First-principles data

- PtCu6 [R-3m]: r2SCAN, with independent particles film extinction coefficient at 248 nm 1.54, film n at 248 nm 1.64
- LiZr2Rh2CuSn2 [R3m]: r2SCAN+rVV10 calculated band-gap energy 0.37 eV
- Na2CaTi3W3FeCo5As9 [Cm], (10-1) surface plane, spin polarisation off: r2SCAN meta-GGA (remark: may be polar) surface energy per unit area 1.36 J/m2
- ZnBeTe2 [I-42d]: r2SCAN meta-GGA crystal density 5.38 g/cc, energy relative to the most stable decomposition products 7 meV per atom, atomization energy per atom 2.96 eV per atom
- MgSc5Ti13N20 [P1], wavelength: 633, thickness: 10: r2SCAN meta-GGA mean absorption cross section per unit volume of a small sphere in water at wavelengths from 400 to 700 nm 16.1 μm² per μm³, mean absorption cross section per unit volume of a small sphere in water at wavelengths from 700 to 1350 nm 17.8 μm² per μm³, imaginary part of the interband dielectric function averaged over 800–2500 nm 24.2
- LaAg2GaS4 [I-42m]: HSE06+D3 calculated band-gap energy 1.12 eV
- HfSnO4 [Pmc2_1]: PBE0 static relative permittivity 11.4
- ordered BeGe0.5Si0.5N2 [I-42m]: r2SCAN meta-GGA net magnetization 0.00 μB per atom
- Hg6CdAs4Br6 [Pa-3]: r2SCAN+rVV10 m*_DOS,e 5.10 m_0, density of states effective mass of holes m_dh 5.77 m_0, minimum energy separation to the next conduction band for states near the CBM 0.00 eV, electron effective mass in the lightest direction 1.66 m_0, electron effective mass in the heaviest direction 1.66 m_0, splitting between the spin-up and spin-down conduction band minima 0.00 eV
- TiWC2 [P6_3/mmc], spin-orbit: if heavy: the Boltzmann equation for a metal (on r2SCAN's electron-phonon coupling, with PBEsol's spin-orbit correction) intrinsic (phonon-limited) resistivity ρ at 300 K 29.70 μΩ cm, r2SCAN electron-phonon resistivity at 300 K in the lowest-resistivity direction, including any SOC correction 25.06 μΩ cm, resistivity anisotropy ρ_max/ρ_min (r2SCAN, with any spin-orbit correction) 1.88, electron MFP at 300 K (r²SCAN, incl. SOC correction if any) 20.0 nm, τ_Drude (300 K, r2SCAN, SOC-corrected where applicable) 43.3 fs, ρ(300 K) for 8 nm × 8 nm wire (r2SCAN, SOC-corrected where applicable) 66.3 μΩ cm
- weberite-type Y3TaO7 [C222_1]: HSE06 hybrid DFT calculated minimum direct band gap 5.43 eV
- RuOsGa2Al2 [P4mm]: r2SCAN meta-GGA net magnetization 0.00 μB per atom
- 2H-CuScO2, temperature: 300: Boltzmann equation in the hybrid HSE06 orientationally averaged κ_ph at T = 300 K from the BTE with HSE06 force constants 32.45 W/mK, HSE06 lattice thermal conductivity along the least conductive direction at 300 K 24.0 W/mK, max/min LTC anisotropy at 300 K (DFT-HSE06 + BTE) 2.06, average phonon linewidth as a percentage of frequency at 300 K from a BTE calculation at the HSE06 level 1.13 %, fractional contribution of the wave-like channel to κ_ph at T = 300 K (BTE, HSE06 force constants) 0.67 %
- Zn3(PO4)2 [R3]: r2SCAN meta-GGA crystal density 3.81 g/cc, energy relative to the most stable decomposition products 27 meV per atom; vs measured: Zn3(PO4)2 (monoclinic): density 4 g/cm³ (288 K)
- Co3ZnTlSb12 [R-3]: r2SCAN meta-GGA net magnetization 0.00 μB per atom
- La2MgSiO6 [R-3], (10-14) surface plane: r2SCAN meta-GGA ionization potential (IP) 6.21 eV
- Cs2Zn3Sn2Bi6 [I-43m]: r2SCAN meta-GGA volume per atom 33.7 Å^3/atom
- pyrite-type SiN2: r2SCAN meta-GGA formation energy from the elements -0.63 eV per atom
- Nb6IrAl [Pm-3], (210) surface: r2SCAN meta-GGA surface energy per unit area 2.63 J/m2
- Ba2PbTaO6 [R-3]: DFT-LDA formation energy from the elements -2.78 eV per atom
- CuIn5Te8 [I-4m2], temperature: 600, bands: hse06, carriers: holes, doping: 19: phonons at Γ and the response to a field (r2SCAN+rVV10) static relative permittivity supplied to AMSET 13.0, effective polar-mode energy E_po 16 meV
- Y3Ta2NbO12 [C2/c]: r2SCAN meta-GGA rigidity modulus 73 GPa, Young's modulus 190 GPa
- vacancy-ordered double perovskite Cs2TiCl6: r2SCAN+rVV10 rigidity modulus 8 GPa, Young's modulus 21 GPa
- Fe7Ga12Al12 [Pm-3]: r2SCAN meta-GGA formation energy from the elements -0.10 eV per atom
- ordered Cs1.5K0.5HfO3 [P2_1/m]: DD-r2SCANH with spin-orbit coupling calculated band-gap energy 6.87 eV
- Ba3Sc2IrO9 [Immm], (001) surface plane: r2SCAN meta-GGA ionization potential (IP) 3.53 eV
- low-temperature phase MnBi: r2SCAN meta-GGA site magnetic moment (max.) 4.13 μB, magnetic polarization J 0.95 T, Fermi-level spin polarization magnitude 24 %, energy of the lowest non-ferromagnetic order relative to the ferromagnetic state 98 meV per magnetic atom; vs measured: ordered moment 3.8 μB (powder, for Mn, 293 K, form factor extrapolated to H = 0, neutron diffraction), saturation magnetisation 0.754 T (NiAs type, low-temperature phase, 300 K)
- ZnFe2O4 [Fd-3m], temperature: 300: Boltzmann equation in PET-OMat, on a structure that the potential relaxed and DFT didn't average lattice thermal conductivity at 300 K from the Boltzmann transport equation with a machine-learned potential 18.10 W/mK, lattice thermal conductivity along the most conductive direction at 300 K from the Boltzmann transport equation with a machine-learned potential 18.10 W/mK, lowest principal lattice thermal conductivity (LTC) at 300 K from a phonon BTE calculation with a machine learning potential (MLP) 18.10 W/mK, κ_ph anisotropy ratio (max/min, 300 K, MLFF + BTE) 1.00, orientation-averaged phonon thermal conductivity at 300 K excluding phonon-isotope scattering (BTE with MLIP force constants) 18.37 W/mK, mean ratio of phonon linewidth to phonon frequency at 300 K from the Boltzmann equation with MLIP force constants 1.62 %; vs measured: thermal conductivity 6.28 W/(m K) (spinel, 298 K, approximate)
- Ag2HgO2 [P2_1/c]: HSE06 hybrid DFT calculated band-gap energy 1.79 eV
- CsBe2SbF8 [P-3], (01-11) surface plane: r2SCAN+rVV10 surface energy per unit area 0.22 J/m2
- TlRh5S8 [P-1]: HSE06 hybrid DFT calculated minimum direct band gap 1.25 eV
- CsRb2Ag2GaS4 [P2_1/c]: HSE06 hybrid DFT calculated minimum direct band gap 3.23 eV